Computed values

At the r2SCAN+rVV10 level, InKS2 in C2/c shows an electron effective mass m_e* at 3° from a of 0.29 m₀, a conduction-band effective mass along b of 0.30 m₀ and an effective electron mass at 3° to the ab-plane normal of 0.40 m₀. According to r2SCAN+U, Tl2NiTiO6 in C2/m has an effective mass of electrons at an angle of 5° to the crystallographic c axis of 0.31 m₀, a conduction-band effective mass along b of 0.35 m₀ and a conduction-band effective mass 5° off the bc-plane normal of 0.42 m₀. According to r²SCAN, ZrPr2Se5 in Pnma has a conduction-band effective mass along b of 0.45 m₀, an electron effective mass along the a axis of 0.85 m₀ and an electron effective mass along c of 0.88 m₀. According to r2SCAN+rVV10, Pt2NiRb2S4 in Fmmm has an electron effective mass along c of 0.80 m₀, a conduction-band effective mass along b of 2.1 m₀ and an electron effective mass along the a axis of 3.0 m₀. According to r²SCAN, Be3WN4 in Pmn21 has a conduction-band effective mass along b of 1.1 m₀, an electron effective mass along c of 1.5 m₀ and an electron effective mass along the a axis of 2.1 m₀. According to r²SCAN, ScCuOSe in P4/nmm has an ab-plane effective electron mass of 1.7 m₀ and an electron effective mass along c of 0.96 m₀. At the r²SCAN level, NaSrAlF6 in Pna21 shows an electron effective mass along the a axis of 0.53 m₀, a conduction-band effective mass along b of 0.56 m₀ and an electron effective mass along c of 0.58 m₀. At the r2SCAN+U level, NiCu3Fr2F10 in P-1 shows an effective electron mass at 14° to the ab-plane normal of 3.7 m₀, an electron effective mass m_e* at 12° from a of 5.1 m₀ and a m_e* at 14° from the (010) plane normal of 20 m₀.